Simulation summary

Within TASK, rhombohedral HfOI₂ [R3m] is found to have a median photon energy hν for optical transitions of 6.511 eV. Mg6Si2NF [Fm-3m] (-0.8% biaxial strain in the (111) plane) was studied in r2SCAN meta-GGA, where its atomic volume equals 15.3 A^3/atom. Within r²SCAN+D3(BJ), trigonal Sn₃S₄Te₂ [P3m1] is found to have an atomic volume of 25.9 A^3/atom. Within WC, cubic PtRh₃Al₄ [Im3̄m] (with the lattice vectors of PtNi₃Al₄) is found to have a density of states N(E) averaged over approximately EF ± 0.2 eV of 0.495 states/eV per atom. HgCdSeTe [Fmm2] was studied in HSE06 hybrid DFT (remark: doubtful: it includes the strain energy of another functional's geometry), where its total energy with respect to the P4̄m2-ordered phase equals -0.919 meV per atom. hexagonal ScAgZn₄ [P6₃mc] was studied in HISS, where its calculated VBM–CBM gap equals 0.00 eV. Within GGA-PBEsol, orthorhombic Fe₅Ni₃ [Cmmm] is found to have an atomic volume of 10.8 A^3/atom. C16H10ZnN4O2 [P-1] (at 2 GPa) was studied in HSE06+D3(BJ), where its atomic volume equals 8.9 A^3/atom. Within r²SCAN-L, MnFe2PdPt2 [P4mm] (remark: not the ground state; doubtful: it includes the strain energy of another functional's geometry) is found to have an E_form of -0.22 eV per atom. Within r²SCAN+D3(BJ), orthorhombic MgCdPb₂O₄ [Pmm2] is found to have a theoretical density of 7.374 g/cc, an average nearest-neighbor distance of 2.120 angstrom, a lattice parameter along the a axis of 3.994 angstrom, a length of lattice vector b of 8.320 angstrom, a lattice constant c of 4.169 angstrom and an average Pb-site bond length (4 nearest neighbors) of 2.344 angstrom. LuAuO2 [R-3m] was studied in r2SCAN meta-GGA, where its E_form equals -2.45 eV per atom. Within rMS-RPBEl, tetragonal CrMnPt₆ [P4/mmm] is found to have an atomic volume of 14.6 A^3/atom. rhombohedral Pt₂NiAl₄ [R3̄m] was studied in LAK, where its E_form equals -0.93 eV per atom. triclinic C₉H₇As₃ [P1̄] (2 GPa) was studied in r²SCAN+D3(BJ), where its calculated lowest direct band-gap energy E_dir equals 0.736 eV. trigonal SrCoPdO₆ [P312] was studied in GGA-PBEsol, where its atomic volume equals 12.9 A^3/atom. Within DFT-LDA, orthorhombic SrIrIn₂ [Cmcm] is found to have a density of states N(E) averaged over approximately EF ± 0.2 eV of 0.510 states/eV per atom.